Calculated properties

LDA (VWN) gives Zr3RuZn2 (P4/mmm) a calculated band gap of 0.00 eV.

HSE06 predicts that Pb2CdSTe2(11-20) (P-3m1) (8.7 Å thick layer) has a calculated band gap of 1.51 eV.